DFT results

Crystal; Case; Theory; Remark; Result
hydroxylated α-cristobalite SiO₂(101) with 4.9 single silanols per nm²; reaction O-H* + SiMe3(OMe) → O-SiMe2(OMe)* + CH4 (first ligand exchange), 1.63 nm² supercell; HSE06-D3(BJ)//r2SCAN+rVV10; r2SCAN+rVV10 missed its lab check on barriers; "Ea (relative to the adsorbed state) 2.04 eV; apparent barrier referenced to separated reactants 1.18 eV; reverse barrier from the adsorbed products 3.25 eV"
silicon (100) surface, 2×1 dimer reconstruction, with one hydrogen atom on each dimer atom; "reaction HfCp(OMe)3 → Hf(C5H5)(OMe)2* + OMe* (opening one of the surface's Si-Si bonds; HfCp(OMe)3 = (cyclopentadienyl)trimethoxohafnium), surface cell area 1.18 nm²"; HSE06-D3(BJ)//r2SCAN+rVV10; "r2SCAN+rVV10 missed its lab check on barriers; a lower path may exist"; "activation energy Ea referenced to the adsorbed state 2.13 eV; transition-state energy referenced to the reactants at infinite separation 1.44 eV"